Computed values

## tetragonal indium sulphide, calculated at 300 K
DFT-r2SCAN results
lattice thermal conductivity: 2.3 W/(m K)
isotopically pure lattice thermal conductivity: 2.3 W/(m K)
lattice thermal conductivity in 100 nm grains: 1.3 W/(m K)
lattice thermal diffusivity: 1.5 mm²/s
isochoric heat capacity: 1.58 MJ/(m³ K)
heat capacity weighted anharmonic linewidth percent of frequency: 2.7

## Ca2PtO4 in Pbam, at 600 K
DFT-r2SCAN results
lattice thermal conductivity: 7.5 W/(m K)
isotopically pure lattice thermal conductivity: 7.6 W/(m K)
lattice thermal conductivity in 100 nm grains: 5.6 W/(m K)
lattice thermal diffusivity: 2.4 mm²/s
isochoric heat capacity: 3.09 MJ/(m³ K)
heat capacity weighted anharmonic linewidth percent of frequency: 2.5

## AlCu₂GaO₄ in P3̄m1, trigonal, calculated at 300 K
DFT-r2SCAN results
lattice thermal conductivity (a): 33 W/(m K)
lattice thermal conductivity (b): 33 W/(m K)
lattice thermal conductivity (c): 52 W/(m K)

## O₄TaV in P2/c, monoclinic, calculated at 300 K
r2SCAN+U results
lattice thermal conductivity: 12 W/(m K)
isotopically pure lattice thermal conductivity: 12 W/(m K)
lattice thermal conductivity in 100 nm grains: 7.2 W/(m K)
lattice thermal diffusivity: 4.4 mm²/s
isochoric heat capacity: 2.82 MJ/(m³ K)
heat capacity weighted anharmonic linewidth percent of frequency: 1.4

## Li₂PtF₆ (lithium hexafluoroplatinate(IV)) in P4₂/mnm, tetragonal, calculated at 300 K
DFT-r2SCAN results
lattice thermal conductivity: 3.2 W/(m K)
isotopically pure lattice thermal conductivity: 3.2 W/(m K)
lattice thermal conductivity in 100 nm grains: 2.6 W/(m K)
lattice thermal diffusivity: 1.0 mm²/s
isochoric heat capacity: 3.08 MJ/(m³ K)
heat capacity weighted anharmonic linewidth percent of frequency: 4.7

## γ2-Al₈Mn₅ in R3m, rhombohedral, calculated at 600 K
DFT-r2SCAN results
remark: metallic, and in good metals electrons carry most of the heat; the lattice part leaves out scattering by electrons, so may be too high
lattice thermal conductivity (a): 1.5 W/(m K)
lattice thermal conductivity (b): 1.5 W/(m K)
lattice thermal conductivity (c): 1.5 W/(m K)

## wurtzite-derived cadmium germanium nitride, calculated at 600 K
DFT-r2SCAN results
lattice thermal conductivity: 11 W/(m K)
isotopically pure lattice thermal conductivity: 11 W/(m K)
lattice thermal conductivity in 100 nm grains: 4.6 W/(m K)
lattice thermal diffusivity: 3.9 mm²/s
isochoric heat capacity: 2.88 MJ/(m³ K)
heat capacity weighted anharmonic linewidth percent of frequency: 1.7

## Cl₇CsTi₂ in P2₁/m, monoclinic, calculated at 600 K
r2SCAN+U+rVV10 results
lattice thermal conductivity (a): 0.29 W/(m K)
lattice thermal conductivity (b): 0.79 W/(m K)
lattice thermal conductivity (c): 0.37 W/(m K)